amorphous InGaZnO4 of low density (5.53 g/cm³), O atom (neighbours Ga at 1.88 Å (which has 4 O), Zn at 2.02 Å (4 O), Zn at 2.04 Å (4 O), In at 2.23 Å (3 O); 4.66 Å from the defect) at an O vacancy holding one H (charge 0; as H on metal; the missing O was bonded to 3 In and 1 Ga; nearest metals Ga at 1.9 Å, In at 2.6 Å, In at 2.6 Å, In at 3.2 Å and Ga at 3.2 Å)
functional: LAK on r2SCAN geometries
remark: not checked against measurements; a learned potential made the glass; this form is never the stable one in HSE06
isotropic ¹⁷O hyperfine coupling: -52.4 MHz
principal ¹⁷O hyperfine value (smallest in size): -39.3 MHz
principal ¹⁷O hyperfine value (middle in size): -39.7 MHz
principal ¹⁷O hyperfine value (largest in size): -78.0 MHz